Crystal; Space group; Theory; Remark; Result
TlTeO3F; P21/m; r2SCAN+D3(BJ); -; "hole mass (harmonic mean over directions) 1.197 m_e; highest zone-centre vibration of the computed cell 793.4 cm⁻¹"
Ag2ZnSiTe4; I-42m; HSE06; -; hole mass (harmonic mean over directions) 0.237 m_e
GaSbSe4; P-42c; EV93; -; hole mass (harmonic mean over directions) 0.740 m_e
MgHg3S4; P-43m; r2SCAN+rVV10; -; hole mass (harmonic mean over directions) 0.261 m_e
KRb3Sr4Bi4; I4mm; PBEsol+D3(BJ); -; hole mass (harmonic mean over directions) 0.863 m_e
K2PbBr4; C2/m; rev-vdW-DF2; doubtful: it relaxed to a cell whose proportions differ from the given one's by over 8%; "hole mass (harmonic mean over directions) 1.425 m_e; shear modulus (Hill average) 6.52 GPa; Young's modulus (Hill average) 16.79 GPa; Poisson's ratio (Hill average) 0.288; longitudinal speed of sound in a polycrystal 2.329 km/s"
K2NaLiZn2O4; Cm; PBEsol; doubtful; hole mass (harmonic mean over directions) 1.244 m_e
Ca3AlAsO3; P63/mmc; BLYP; -; hole mass (harmonic mean over directions) 0.549 m_e
LGSe; P3m1; MS2; -; hole mass (harmonic mean over directions) 0.609 m_e
GdSbO4; P2/c; HSE06; -; "hole mass (harmonic mean over directions) 1.706 m_e; shear modulus (Hill average) 68.46 GPa; Young's modulus (Hill average) 173.0 GPa; largest spin moment on one atom 6.927 μB; Poisson's ratio (Hill average) 0.264; longitudinal speed of sound in a polycrystal 5.398 km/s"
AgAsO3; C2/m; LDA; doubtful: the gap is so narrow that the bands may be inverted; hole mass (harmonic mean over directions) 0.538 m_e
Cs3TlCl4; I4/mmm; r2SCAN+D3(BJ)-ATM; -; "hole mass (harmonic mean over directions) 0.889 m_e; highest zone-centre vibration of the computed cell 131.0 cm⁻¹"
SnSi5C6; Pmm2; r2SCAN+rVV10; -; hole mass (harmonic mean over directions) 0.587 m_e
NaIrS2; R-3m; r2SCAN+D3(BJ)-ATM; -; hole mass (harmonic mean over directions) 0.928 m_e
Ga2Al2B3P7; Imm2; r2SCAN; -; "hole mass (harmonic mean over directions) 0.314 m_e; shear modulus (Hill average) 81.01 GPa; Young's modulus (Hill average) 196.0 GPa; Poisson's ratio (Hill average) 0.210; Vickers hardness (empirical estimate) 12.23 GPa"
GeHfO3; R3m; WC; -; hole mass (harmonic mean over directions) 1.414 m_e
Mo3WN8; P-6m2; PBEsol; -; "hole mass (harmonic mean over directions) 0.420 m_e; shear modulus (Hill average) 225.3 GPa; Young's modulus (Hill average) 559.2 GPa; elastic constant C11 569.7 GPa; elastic constant C12 187.9 GPa; elastic constant C13 205.4 GPa"
ZnTa2O6; Imm2; r2SCAN+rVV10; doubtful; hole mass (harmonic mean over directions) 1.584 m_e
HgIn2Te3Se; Cm; r2SCAN+D3(BJ); -; "hole mass (harmonic mean over directions) 0.486 m_e; energy of mixing from HgIn2Se4 and HgIn2Te4 in the P-42m structure 7.445 meV/atom"
Na2CdSnO4; I-4; PBEsol; -; hole mass (harmonic mean over directions) 1.493 m_e
CdMg4O5; I-4m2; PBEsol; doubtful; hole mass (harmonic mean over directions) 1.438 m_e
Rb2YScS4; P2/m; vdW-DF2; -; "hole mass (harmonic mean over directions) 0.574 m_e; shear modulus (Hill average) 28.03 GPa; Young's modulus (Hill average) 69.56 GPa; highest zone-centre vibration of the computed cell 278.3 cm⁻¹; Poisson's ratio (Hill average) 0.241; longitudinal speed of sound in a polycrystal 4.993 km/s"
CsIn4Br5; I4/m; vdW-DF3-opt2; -; hole mass (harmonic mean over directions) 0.631 m_e
CsLi2TeBr; I4mm; r2SCAN-L; doubtful; hole mass (harmonic mean over directions) 1.315 m_e
BiSbSTeSe; Cm; r2SCAN+D3(BJ); -; "hole mass (harmonic mean over directions) 0.174 m_e; highest zone-centre vibration of the computed cell 242.7 cm⁻¹; energy of mixing from BiSbSTe2 and BiSbSSe2 in the C2/m structure 7.939 meV/atom"
SrLaS2F; P4/nmm; r2SCAN; doubtful; hole mass (harmonic mean over directions) 1.493 m_e
MgCdSi2Sb3As; P1; r2SCAN; -; "hole mass (harmonic mean over directions) 0.174 m_e; highest zone-centre vibration of the computed cell 355.4 cm⁻¹; energy of mixing from MgCdSi2As4 and MgCdSi2Sb4 in the I-4 structure 12.25 meV/atom"
MgZnGeSiP4; I-4; AK13; -; hole mass (harmonic mean over directions) 0.482 m_e
KLiCdS2; P3m1; LDA; -; hole mass (harmonic mean over directions) 0.583 m_e
Ca2NBr; R3m; LDA; doubtful; hole mass (harmonic mean over directions) 2.774 m_e
magnesium gallate; Cmcm; r2SCAN+rVV10; doubtful; hole mass (harmonic mean over directions) 1.541 m_e
KLiBe2Sb2; P-3m1; r2SCAN; -; hole mass (harmonic mean over directions) 0.288 m_e